Calculated properties

Mo5Ta2Ti (space group I4/mmm), neutral Ta vacancy (V_Ta), 32 atoms per supercell, pure elements as reference by r²SCAN+SOC → defect formation enthalpy ΔHf 4.49 eV